cubic potassium scandium ruthenium oxide (K2ScRuO6) (Fm-3m), neutral missing oxygen atom (v_O), vs. pure elements, 40 atoms/cell / SevenNet-l3i5 (machine-learned potential) / formation energy 0.00 eV
hexagonal scandium gallium antimonide (Sc10Ga3Sb3) (P-62m), neutral gallium-on-antimony antisite defect (Ga_Sb), 32 atoms/cell / r²SCAN / average outward movement of the atoms coordinating the defect site -0.064 Å / maximum host-atom displacement 0.105 Å
orthorhombic barium strontium zinc phosphide (BaSrZnP2) (Cmc2_1), (1 0 0) facet, 8.5 Å thin film / DFT-LDA / calculated smallest valence-to-conduction band gap at the same k-point 0.837 eV
RbScHgBr6 (P312), (11-20) surface, 10.6 Å film / GGA-PBEsol / ionization potential 6.84 eV
tetragonal MnFe2CoNi2 intermetallic (P4/mmm), (1 1 0) facet, 5.2 Å thin film / PBEsol+DMFT / largest persistent d-electron local moment in the paramagnet 3.891 μ_B / highest instantaneous on-site magnetic moment of the d electrons 3.976 μ_B
monoclinic Ag2Zn3Ga2 intermetallic (C2/m), (1 0 0) facet, 13.0 Å thin film / r²SCAN (remark: doubtful) / density of states N(E) averaged over approximately E_F ± 0.2 eV 0.327 states/eV per atom
orthorhombic magnesium cadmium zinc oxide (MgCdZn2O4) (Amm2), zinc-site nickel (Ni_Zn), 1 out of 8 / r²SCAN / total magnetic moment per cell 2 μ_B / largest local magnetic moment (spin contribution) 1.653 μ_B
cubic GeMg2, magnesium-site antimony (Sb_Mg), 1 out of 32 / DFT-LDA / energy of substitution 2.09 eV
tetragonal indium gallium telluride (In3Ga2Te5) (I4/mmm), (1 1 0) facet, 12.1 Å thin film / r²SCAN / nearest-neighbor distance averaged over all atoms 2.953 Å / slab thickness between the outermost nuclei 9.934 Å / minimum interatomic distance 2.818 Å
tetragonal KNbO3, niobium-site nickel (Ni_Nb), 25% Ni doping / WC+U (remark: doubtful: the moment doesn't fit the electron count, so bands are partly filled on this k-mesh) / total magnetic moment per cell 1.968 μ_B / largest local magnetic moment (spin contribution) 1.198 μ_B
tetragonal V2Ru3 intermetallic (I4/mmm), vanadium-site zirconium (Zr_V), 1 out of 10 / PBEsol+DMFT / largest persistent d-electron local moment in the paramagnet 0.144 μ_B / highest instantaneous on-site magnetic moment of the d electrons 1.796 μ_B
hexagonal Mg3Ru2PtSn3 intermetallic (P-62m), (10-10) facet, 12.9 Å thin film / r²SCAN / calculated band gap 0.00 eV
anti-ThCr2Si2-type BiLa2O2, oxygen-site selenium (Se_O), 1 out of 10 / GGA-PBEsol / density of states N(E) averaged over approximately E_F ± 0.4 eV 0.202 states/eV per atom
monoclinic niobium molybdenum germanide (Nb6Mo5Ge) (C2/m) / AM05 / density of states N(E) averaged over approximately E_F ± 0.4 eV 0.639 states/eV per atom
orthorhombic zirconium titanium tungsten nitride (ZrTi2WN2) (Amm2), (0 1 0) facet, 6.9 Å thin film / MS0 (remark: doubtful: it includes the strain energy of another functional's geometry) / γ_surf 2.19 J m⁻²
YNiIn2 (Cmcm) / HSE (remark: doubtful: it includes the strain energy of another functional's geometry) / ΔE_f -0.56 eV/atom